DFT results

We ran ωB97M-V/SMD//B3LYP-D4 on Hf(OH)3-OHf(OH)3 + HF2⁻ + NH4⁺ in water, first intermediate of Hf-O bond cleavage (cluster model of HfO2) (3 further explicit waters, etchant at 1 mol/L, its parts already together, a path on which the metal first binds the new group; at this point: with the bond whole and a new group other than water on the metal) and found that its Wiberg index of the scissile Hf–O bond to the leaving group is 0.45, its IAO-derived charge of the hafnium center is 1.75 e, its intrinsic atomic orbital (IAO) charge of the departing oxygen is -0.82 e and its Wiberg bond index of the newly formed Hf–F bond is 0.61.

When the second intermediate in the aqueous cleavage of the Hf-O bond of Hf(OH)3-OTi(OH)3 (a cluster model of doped or mixed HfO2) by HCl (3 further explicit waters, etchant at 1 mol/L, its parts already together, a path on which the metal first binds the new group; at this point: with the bond whole and a new group other than water on the metal) is calculated with ωB97M-V/SMD//B3LYP-D4, the Wiberg index of the scissile Hf–O bond to the leaving group is 0.25, the intrinsic atomic orbital (IAO) charge of the departing oxygen is -0.69 e and the Wiberg bond index of the newly formed Hf–Cl bond is 0.62.